A nickel interstitial (Ni_i) in c-BN (neutral) was studied in HSE06, where its d_Ni–B (2 nearest B) equals 1.79 angstrom, its longitudinal force constant ΦL(Ni–B) for the 2 B atoms nearest to Ni equals 14.9 eV/Å², its distance between Ni and its 3rd closest B neighbor equals 1.91 angstrom, its Ni–B stretching force constant for the 3rd nearest B atom equals 8.0 eV/Å², its separation between nickel and its 4th closest neighboring nitrogen atom equals 1.96 angstrom and its bond-stretching force constant k between Ni and its 4th closest N atom equals 11.1 eV/Å².